At the ωB97X-D3(BJ) level, the transition state of the gas-phase abstraction Pt(CH3)2(cod) + OH → Pt(cyclo[CH2CH2CHCHCH2CHCHCH])(CH3)2 + H2O (doublet path; cod: 1,5-cyclooctadiene) shows a magnitude of the imaginary frequency of 796 cm-1, a total Hirshfeld charge on the first reactant's atoms of 0.11 e and a net spin population on the first reactant's atoms of 0.33.
At the HISS level, As substituting for N in β-N4Si3 (on the N site with 3 Si neighbours at a mean 1.74 Å, net spin 0 μB at charge -2 and 1 μB at charge -3) (remark: it has rearranged away from the named sites; one charge is never the lowest (negative U)) shows a mass-weighted displacement ΔQ between the charge states (-2/-3) of 3.63 amu^½ Å and a largest displacement of an atom between the charge states (-2/-3) of 0.32 Å.
At the DFT-r2SCAN level, an isolated Al atom dissolved in a-SiO2 (OH:Si = 1:6) (Fermi level at mid-gap) (remark: not checked against measurements; the glass is a bond-switching model) shows a most stable charge state of 1 e.
At the rev-vdW-DF2 level, CH3C(CH)N_ads on molybdenum (321) shows a shortest bond from adsorbate C to surface Mo of 2.22 Å, a shortest bond from adsorbate N to surface Mo of 2.11 Å, a C-H bond length within the adsorbate of 1.10 Å, a longest C-C bond length within the adsorbate of 1.50 Å and a C-N bond length within the adsorbate of 1.38 Å.
According to DD-PBE0, a substitutional nitrogen impurity (N_O) in amorphous In-Ga-Zn-O of composition In:Ga:Zn = 3:2:1 (at an O site originally bonded to Ga at 1.88 Å, Ga at 1.89 Å, In at 2.25 Å, In at 2.29 Å) (remark: a learned potential made the glass; not checked against measurements, and a related check on crystals missed; one site in one model) has a transition level below conduction band (+1/-1) of 1.21 eV and a transition level above valence band (+1/-1) of 2.04 eV.
At the DFT-r2SCAN level, an O atom (bonded to 3 In; 2.95 Å from the defect) at an O vacancy (charge 0; the missing O was bonded to 3 In; nearest metals In at 1.5 Å, In at 2.0 Å, In at 2.3 Å, In at 3.4 Å and In at 3.6 Å) in amorphous In2O3 (remark: such values missed their lab check; a learned potential made the glass; it may ionize in a larger cell) shows a quadrupole coupling C_Q of ¹⁷O of 5.07 MHz and a field-gradient asymmetry η of 0.42.
According to DD-PBE0 on HSE06 geometries, Cu on Hf's site in HfZrO4 in Pc (polar orthorhombic phase, Hf and Zr in alternate (001) planes, charge -1, spin 1, about C1 symmetry, nucleus: O with 1 Cu at 2.07 Å, 2 Zr at 2.14 to 2.28 Å and 1 Hf at 2.25 Å, 2.07 Å from the atom with the most spin) has an isotropic ¹⁷O hyperfine coupling a of -22.3 MHz, an axial ¹⁷O hyperfine coupling b (A∥ = a + 2b) of -10.8 MHz, a quadrupole coupling eQVzz/h of ¹⁷O of -2.77 MHz and a net spin on the atom (in its Voronoi cell) of 0.125 electrons.
According to scalar-relativistic ωB97M-V, an isolated pair of neutral Mg and V atoms (lowest electronic state found, relative to the separate atoms) (remark: not checked against measurements) has an interaction energy (1 Å apart) of 65.36 eV, an interaction energy (1.1 Å apart) of 42.58 eV, an interaction energy (1.2 Å apart) of 28.16 eV, an interaction energy (1.3 Å apart) of 19.10 eV, an interaction energy (1.4 Å apart) of 13.29 eV and an interaction energy (1.5 Å apart) of 9.389 eV.
According to r2SCAN molecular dynamics, the Al primary knock-on atom (PKA) in Al2O3 (corundum structure, bonded to 6 O, 190-atom cell at 0 K, kicked about 3° off [0001], 46° from pointing at a bonded neighbour, on a line that passes 0.1 Å from the Al atom 2.6 Å ahead, one trajectory after a recoil of 27.1 eV) has a distance of the struck atom from its site (at 3.23 fs) of 0.44 Å, a distance of the struck atom from its site (at 4.86 fs) of 0.65 Å, a distance of the struck atom from its site (at 7.41 fs) of 0.94 Å, a distance of the struck atom from its site (at 11.43 fs) of 1.25 Å, a distance of the struck atom from its site (at 16.98 fs) of 1.35 Å and a distance of the struck atom from its site (at 23.99 fs) of 1.23 Å.
At the DFT-r2SCAN level, reduced-density amorphous InGaZnO4 (ρ = 4.75 g cm⁻³) (defect-free) (remark: such values missed their lab check, which had only other elements; a learned potential made the glass) shows a mean size of the quadrupole coupling C_Q of ¹¹⁵In (mean over 8 quenched samples) of 223 MHz, a mean size of the quadrupole coupling C_Q of ¹¹⁵In (lowest of 8 quenched samples) of 188 MHz, a mean size of the quadrupole coupling C_Q of ¹¹⁵In (highest of 8 quenched samples) of 266 MHz and a scatter (1σ) of the mean size of the quadrupole coupling C_Q of ¹¹⁵In (over 8 quenched samples) of 23 MHz.
At the ωB97M-V//ωB97X-D3(BJ) level, the homogeneous gas reaction in which MoCl4 and SiH(CH3)3 swap ligands to yield MoHCl3 and SiCl(CH3)3 (remark: not checked against measurements) shows an activation enthalpy at 298 K (from separated reactants, triplet path) of 62.7 kJ/mol.
According to transition-state theory on rev-vdW-DF2//r2SCAN+rVV10, the reaction O-H* + HfCl4 → O-HfCl3* + HCl at a full inhibitor layer of benzotriazole (bound by benzotriazole + OH* → C6H4N3* + H2O; 2.1 per nm²), less one molecule per cell, on amorphous SiO2 with 4.1 OH per nm² (1.45 nm² cell, gas at 10 Pa) (remark: not checked against measurements; one patch of a glass that a learned potential made; the reference layer relaxed to a lower form; the slab has a lower form; with estimated vibrations) has a log10 of the net rate per site in s⁻¹, ignoring competing reactions (150 °C) of -0.3, a log10 of the net rate per site in s⁻¹, ignoring competing reactions (250 °C) of 0.3 and a log10 of the net rate per site in s⁻¹, ignoring competing reactions (350 °C) of 0.3.
At the r2SCAN+rVV10 level, polar orthorhombic (Pca21) Hf0.5Zr0.5O2 with La on 6.25% of the cation sites and F on 3.12% of the anion sites (stress-free, one quasi-random Hf15Zr15La2O62F2 cell, uniform polarization reversal through the tetragonal structure) shows a mean travel of the anions relative to the cations of 0.547 Å and an effective charge of an anion over its travel of -1.89 e.
At the transition-state theory on rev-vdW-DF2//r2SCAN+rVV10 level, the etch step (*Si)SiF3 + HF(g) → *SiH + SiF4(g) (HF breaking the last Si-Si back bond) on Si(111) with every top Si atom bearing a single H (1.15 nm² cell) (remark: r2SCAN+rVV10 missed its lab check on barriers) shows a log10 of the rate of crossing the barrier in s⁻¹ (from the gas at 1 Torr, per free site, 25 °C) of -17.4, a log10 of the rate of crossing the barrier in s⁻¹ (from the gas at 1 Torr, per free site, 250 °C) of -8.9, a log10 of the rate of crossing the barrier in s⁻¹ (from the gas at 1 Torr, per free site, 600 °C) of -4.3, a log10 of the rate constant of crossing the barrier in s⁻¹ (from the adsorbed state, 25 °C) of -11.0 and a log10 of the rate constant of crossing the barrier in s⁻¹ (from the adsorbed state, 250 °C) of -1.5.
According to DFT-r2SCAN, Ru substituting for Ti in C54 Si2Ti in Fddd, #70 (remark: not checked against measurements) has a relaxation volume of -5.9 Å³, a slope of the formation energy with tensile biaxial strain in the (001) plane of 95 meV/% and a slope of the formation energy with tensile strain under uniaxial stress along [100] of 54 meV/%.
According to rev-vdW-DF2, the reaction CH3CH2CH2C* → CH3CH2CHC* + H* on Ru(10-11) (remark: this method missed its lab check) has an activation barrier from the adsorbed reactant of 0.51 eV.
At the HSE06 (relaxed in HSE06) level, an O vacancy in amorphous In-Ga oxide (In:Ga = 1:1) (180-atom sample no. 2, Fermi level at the conduction band minimum, against ½O2) (remark: a learned potential made the glass; not checked against measurements) shows a formation energy at the most stable site (charge 0) of 2.56 eV.
According to RPBE + defect scattering theory, interstitial O in Si3Ti5 in P63/mcm, #193 (remark: not checked against measurements; only the initial slope, as a whole at.% may add far less; may not be converged with the cell's size) has a residual resistivity in the dilute limit (averaged over directions) of 12.6 μΩ cm per at.%.
At the rev-vdW-DF2//r2SCAN+rVV10 level, the reaction HfCp2Me2 → HfC11H13* + CH3* (HfCp2Me2 = bis(cyclopentadienyl)dimethylhafnium) on Cu(111) (clean surface) (0.88 nm² cell) (remark: r2SCAN+rVV10 missed its lab check on barriers; from a constrained structure, not a true saddle) shows an activation barrier (from the adsorbed state) of 0.75 eV and a transition-state energy (relative to the separated reactants) of 0.06 eV.
At the HSE06 (relaxed in HSE06) level, an interstitial N2 molecule in amorphous In-Ga-Zn oxide (In:Ga:Zn = 2:2:1) (at a site beside a void where it rests at charge 0 as an N2 molecule, with N bonded to no metal, and N bonded to no metal, Fermi level at the conduction band minimum, against N2 gas) (remark: a learned potential made the glass; not checked against measurements; without dispersion; one site in one model) shows a formation energy (charge 0) of 1.41 eV.
At the DFT-PBEsol level, wurtzite GaN with Mg on 16.7% of the cation sites and Ti on 16.7% of the cation sites ((0001) film at 0% biaxial strain, one quasi-random Ga32Mg8Ti8N48 cell, single domain) (remark: not checked against measurements) shows an elastic constant C11 of 286 GPa, an elastic constant C12 of 127 GPa, an elastic constant C13 of 106 GPa, an elastic constant C33 of 274 GPa and an elastic constant C44 of 75 GPa.
At the PBE0-D3(BJ)//ωB97X-D3(BJ) level, the gas-phase dissociative electron attachment e⁻ + Hdmap → CH3CH(CH2)OH + NMe2⁻ (parent molecule: 1-dimethylamino-2-propanol) (remark: not checked against measurements) shows a thermochemical threshold energy at 0 K of 2.89 eV.
At the r2SCAN+rVV10 level, wurtzite Zn0.67Mg0.33O with La on 8.33% of the cation sites and compensating vacancies on 4.17% of the cation sites (stress-free, one quasi-random Zn26Mg16La4O48 cell) shows a density of 4.875 g/cm³, an effective polar phonon frequency (perpendicular to c) of 321 cm-1 and an effective polar phonon frequency (along c) of 321 cm-1.
According to HSE06 (relaxed in HSE06), Cl on O's site in amorphous In-Zn oxide (In:Zn = 1:1) (at an O site originally bonded to In at 2.08 Å, In at 2.12 Å, In at 2.15 Å) (remark: a learned potential made the glass; not checked against measurements; one site in one model; may include the glass's own relaxation; includes a lasting rearrangement of the glass) has a transition level below conduction band (+1/-1) of -0.53 eV.
According to DFT-PBEsol, polar orthorhombic (Pca21) ZrO2 with Cd on 9.38% of the cation sites and compensating vacancies on 4.69% of the O sites (stress-free, one quasi-random Zr29Cd3O61 cell) (remark: not checked against measurements; the polar phase is strongly distorted) has a Hill bulk modulus of 187 GPa and a Hill shear modulus of 71 GPa.
At the r2SCAN+rVV10 level, a regular Si-Si bond near the SiO2/Si0.5Ge0.5(001) interface with Si0.5Ge0.5 strained to Si (1.6 Å into the Si0.5Ge0.5 from interface 1, total charge 0, reaction: Si-Si + H2 → Si-H + H-Si) (remark: one path at one site in one model; the reactants have a lower arrangement; not checked against measurements) shows a forward barrier of 1.53 eV and a reaction energy (final less initial state) of -0.01 eV.
According to r2SCAN+rVV10, an unsupported ultrathin film of rutile-phase TiO2 (P42/mnm) consisting of 3 cation planes parallel to (101) (bare) (remark: this method missed its lab check) has a change from the bulk in the spacing between cation layers 1 and 2 (counted from the surface, mean of both faces) of -3.2 %.
At the a mean-field microkinetic model on rev-vdW-DF2 (worse than guessing on published processes) level, thermal ALD of Rh on Rh(111) from Rh(EtCp)(CO)2, then O2, then H2 (doses: 10 Pa for 2 s then 100 Pa for 10 s then 100 Pa for 10 s, with 5 s purges) (remark: this model missed its lab check; the model has no sink for the precursor's carbon, so any that stays limits growth; no sign that the precursor is stable; the precursor may go on decomposing, so the real window may end far lower; the film may be impure; by-products leave only because the model's crowding weakens their binding) shows a highest temperature of the ALD window (scanned from 50 to 400 °C) of 400 °C.
According to PBE0-D3(BJ)//ωB97X-D3(BJ), the gas-phase dissociative ionization e⁻ + tBu-amd → (CH3)3CNCNC(CH3)3 + CH3⁺ + 2 e⁻ (parent molecule: the neutral radical of the N,N'-di-tert-butylacetamidinato ligand) (remark: not checked against measurements) has a thermochemical threshold energy at 0 K of 10.67 eV.
At the r2SCAN with half a core hole level, an O atom (neighbours Ga at 1.80 Å (which has 4 O), Ga at 1.84 Å (4 O), Zn at 2.07 Å (4 O)) in amorphous phase of In-Ga-Zn-O with 1:1:2 cation stoichiometry (defect-free, quenched sample 2, 1 eV broadening, energy scale calibrated to ZnO's measured peak) (remark: such values missed their lab check; a learned potential made the glass) shows an onset of the O K-edge absorption (where the cross-section reaches 0.25 Mb) of 532.66 eV, a centroid of the O K-edge absorption (over 528 to 548 eV) of 539.10 eV, a peak energy of the O K-edge absorption (1st of 2 peaks) of 537.1 eV and a peak energy of the O K-edge absorption (2nd of 2 peaks) of 539.1 eV.
According to ωB97M-V/SMD//B3LYP-D4 with 12 explicit outer waters and a learned potential's vibrations, the aqueous conversion of [MoCl(OH)3(H2O)2] (octahedral, triplet) to [MoCl(OH)3(H2O)] (trigonal bipyramidal, triplet) (balanced by liquid water) (remark: not checked against measurements; unsure by about 10 kJ/mol) has a standard Gibbs energy change at 25 °C of 16.0 kJ/mol.
At the harmonic transition-state theory on RPBE//rev-vdW-DF2 level, the reaction Al(CH3)2(Cp)* → Al(CH3)(Cp)* + CH3* on Al-terminated RuAl(100) shows a log10 of the forward rate constant in s⁻¹ (200 °C) of 4.9, a log10 of the forward rate constant in s⁻¹ (300 °C) of 6.4, a log10 of the forward rate constant in s⁻¹ (400 °C) of 7.4, a log10 of the backward rate constant in s⁻¹ (300 °C, per site at unit coverages) of 5.5 and a log10 of the reaction probability per collision from the gas (300 °C) of -11.4.